DFT results

* Hf2NbC3 (P-3m1, no. 164), neutral Nb antisite on the Hf site (Nb_Hf), 24-atom simulation cell, with respect to the elemental phases: LDA (remark: doubtful: it includes the strain energy of another functional's geometry) formation energy E_f 0.89 eV
* NaIrS2 (P-3m1, no. 164), neutral Ir vacancy (V_Ir), 36-atom simulation cell, with respect to the elemental phases: r2SCAN+D3(BJ)+SOC formation energy E_f 2.65 eV
* Ge7S2SeTe4 (Cm, no. 8), neutral S vacancy (V_S) (site 1 of 2), 42-atom simulation cell, with respect to the elemental phases: MACE-MPA-0 (machine-learned potential) formation energy E_f 1.45 eV
* La2Cu3Si (P6_3/mmc, no. 194), neutral Si vacancy (V_Si), 36-atom simulation cell, with respect to the elemental phases: SOGGA (remark: doubtful: it includes the strain energy of another functional's geometry) formation energy E_f 3.16 eV
* ZrTaSe2Te2 (P-3m1, no. 164), neutral Ta antisite on the Te site (Ta_Te), 24-atom simulation cell, with respect to the elemental phases: optB88-vdW (remark: doubtful: it includes the strain energy of another functional's geometry) formation energy E_f 2.62 eV
* Ta2Pt9In (P4/mmm, no. 123), neutral Ta antisite on the Pt site (Ta_Pt) (site 4 of 4), 24-atom simulation cell, with respect to the elemental phases: PET-OMat-S (machine-learned potential) formation energy E_f 0.64 eV
* TaCo2Cu (P4/mmm, no. 123), neutral Co vacancy (V_Co), 32-atom simulation cell, with respect to the elemental phases: PET-OMat-S (machine-learned potential) formation energy E_f 1.88 eV
* Au4In4Sn3Sb (P1), neutral In vacancy (next to 4 Au, 3 In and 3 Sn), 36-atom cell, from the pure elements: r²SCAN formation energy E_f 0.48 eV